First-principles data

tetragonal CaCu2O4 (No. 88) | DFT-r2SCAN | mean Li half-cell voltage on discharge to 1.5 V: 2.29 V | gravimetric Li capacity (1.5 V lower cut-off): 696 mAh/g | ΔV/V0 after Li uptake to a lower cutoff of 1.5 V: 60 % | fraction of the capacity that full reduction of Cu could account for: 100 %
VNiSi (Pnma) | DFT-r2SCAN | volume: 12.2 Å3/atom